Simulation summary

compound, space group, case, theory, result
Ba2GaAl4Si3, P-4m2, "neutral Ga-on-Al antisite (site 2 of 3), 30-atom cell", PBEsol, mean density of states in a window of roughly ±0.4 eV centred on E_F 0.363 states/eV per atom
CaKRbH₄(100) slab, I4mm, film 11.0 angstroms in thickness, PBEsol, surface energy per unit area 0.3 J m⁻²